Computed values

* solid C9H27PSi3 (SMILES C[Si](C)(C)P([Si](C)(C)C)[Si](C)(C)C), molecular crystal, space group P21/c, 4 formula units per primitive cell: rev-vdW-DF2 (remark: this method missed its lab check on differences between like compounds) change in zero-point energy on sublimation -2.0 kJ/mol
* gaseous TaCl3(OtBu)⁻, singlet, anion of: (tert-butoxo)trichlorotantalum: ωB97X-D3(BJ) zero-point energy 3.516 eV
* C in place of one Ni atom in the top plane of the Ni-terminated δ-Ni2Si(100) surface, axes b < a < c, C relaxes off the site: r2SCAN+rVV10 on rescaled rev-vdW-DF2 geometries (remark: the same calculation in rev-vdW-DF2 missed its lab check on pure metals) segregation energy (from the like site 4.4 Å deep, negative if this site is favored) -1.90 eV
* polar orthorhombic (Pca21) ZrO2 with Y on 6.25% of the cation sites and Nb on 6.25% of the cation sites, film orientation (001), biaxial strain 0%, one Zr28Y2Nb2O64 SQS, switching path: uniform, polar ↔ spacer layer swap: r2SCAN+rVV10 mean travel of the anions relative to the cations 0.570 Å, effective charge of an anion over its travel -1.98 e
* titanium disilicide (TiSi2) [#70], F in an interstitial position, a further low-energy defect structure, host Si shifted out of lattice positions, 2 Si and 1 Ti around the F atom, which lies 1.14 Å from the closest ideal Si site: r2SCAN+rVV10 on rescaled r2SCAN geometries (remark: not checked against measurements) relative energy (above r2SCAN's most stable site, which has F next to 1 Si and 2 Ti, host Si displaced off the lattice sites; without zero-point energy) -0.01 eV
* α-quartz silica, As–H complex (As_Si–H_i), spin state with total moment 1 μB for defect charge -1 and 0 μB for defect charge -2, metastable form of the defect at charge -1: DD-r2SCAN (remark: one charge is never the lowest (negative U); the pair isn't bound at some charges; such values missed their lab check) vertical emission energy if radiative (electron capture at charge -1) 0.14 eV, vertical photoionization energy (electron release from charge -2) 4.48 eV, vertical emission energy if radiative (hole capture at charge -2) 6.10 eV, vertical photoionization energy (hole release from charge -1) 10.44 eV
* diamond cubic silicon, S-vacancy complex (S_Si–Vac_Si), charge -1, spin 1/2, about Cs symmetry, nucleus: Si with 4 Si at 2.36 to 2.40 Å, 4.14 Å from the atom with the most spin, mean of 2 alike: HSE06 hybrid DFT (remark: sensitive to the k-mesh; rough, as it's sensitive to the k-mesh; the isotropic part lacks core polarization) isotropic ²⁹Si hyperfine coupling a -32.3 MHz, axial ²⁹Si hyperfine coupling b (A∥ = a + 2b) -3.94 MHz
* In-Ga-O in the amorphous phase (In:Ga at. ratio 1:1), O atom (bonded to 3 In and 1 Ga; 3.72 Å from the defect) at interstitial H (charge -1; as a hydroxyl; nearest metals Ga at 2.6 Å, In at 2.6 Å, In at 2.6 Å, In at 2.7 Å and In at 3.2 Å): r2SCAN meta-GGA (remark: such values missed their lab check; a learned potential made the glass; it may ionize in a larger cell; metals trap two of the electrons, and in HSE06 such forms are almost never as stable as charge +1) quadrupole coupling C_Q of ¹⁷O 2.30 MHz, field-gradient asymmetry η 0.34
* C15 Laves phase BaPd2, r²SCAN geometry: DFT (PBEsol) product ρλ of resistivity and mean free path (constant mean free path) 50.8 ×10⁻¹⁶ Ω m²
* wet-etch step in which aqueous HF2⁻ breaks the Si-O bond of the SiO2 cluster model SiF3-OSi(OH)F2, plus 3 explicit H2O, etchant conc. 1 M, proceeding associatively: ωB97M-V/C-PCM//B3LYP-D4 (remark: this method missed its lab check) Gibbs energy of the reactant complex relative to the separated reactants (25 °C) 10.9 kJ/mol, Gibbs energy of the first transition state relative to the separated reactants (Si-F forms and 2 H transfers, 25 °C) 12.4 kJ/mol, Gibbs energy of the first intermediate relative to the separated reactants (adduct, 25 °C) -30.5 kJ/mol, Gibbs energy of the second transition state relative to the separated reactants (Si-F forms and H transfer, 25 °C) -21.2 kJ/mol, Gibbs energy of the second intermediate relative to the separated reactants (adduct, 25 °C) -36.1 kJ/mol, Gibbs energy of the third transition state relative to the separated reactants (Si-O breaks and H transfer, 25 °C) -44.6 kJ/mol
* m-ZrO2(-111) hydroxylated with 4.5 bridging OH nm⁻², reaction O-H* + Ru(tmm)(CO)3 → O-Ru(CO)3(tmm·H)* (Ru(tmm)(CO)3 = tricarbonyl(trimethylenemethane)ruthenium) at a full inhibitor layer of butanethiol (bound by BuSH + OH* → C4H9S* + H2O; 3.0 per nm²), less one molecule per cell,, 1.33 nm² supercell: r2SCAN+rVV10 (remark: not checked against measurements; an unconfirmed saddle) transition-state energy (relative to the separated reactants) 0.64 eV, activation barrier (from the adsorbed state) 1.60 eV, shift of the transition-state energy by the inhibitor (inhibited less uninhibited surface, each at its best site) 0.41 eV
* Ru(0001) surface carrying 11.9 adsorbed sulfur atoms per nm², with no termination before adsorption, removal of one surface atom as Ru(g), 0.76 nm² surface cell: r2SCAN+rVV10 (remark: not checked against measurements; a rebuilt layer, which a real surface needn't reach; an upper bound) removal energy (at the easiest site found, with any ligands taken from the surface) 7.22 eV
* 4H-silicon carbide, N–O complex (N_i–O_i), 4H polytype, charge +1, on the C site with 4 Si at 1.89 Å, atom: O with 1 C at 1.46 Å and 2 Si at 1.68 to 1.73 Å, part of the defect: PBEsol ΔSCF on r2SCAN geometries (remark: such values missed their lab check) core-level O 1s binding-energy shift (relative to O on C's site at charge +2) -0.28 eV
* a free-standing (-111) film of 6 cation layers cut from monoclinic (P21/c) HfO2, bare, doped with 1 N for O and 1 F for O per 44 Å² cell, dopants in the second cation layer: PBEsol on r2SCAN+rVV10 geometries (remark: the same calculation in r2SCAN+rVV10 missed its lab check) segregation energy from the film's middle (negative if favorable) -0.121 eV per N
* surface reaction CHC(O)CHC(C)O* + O* ⟶ CC(O)CHC(C)O* + OH* on the Rh(211) slab: rev-vdW-DF2 (remark: this method missed its lab check) activation barrier from the separately adsorbed reactants 1.24 eV
* CO2/Co(0001) adsorption system: rev-vdW-DF2 zero-point energy change on adsorption 0.01 eV, net Bader charge on the adsorbate -0.05 e, work function change on adsorption (one adsorbate per 0.85 nm²) -0.08 eV, highest harmonic wavenumber of the adsorbate 2326 cm-1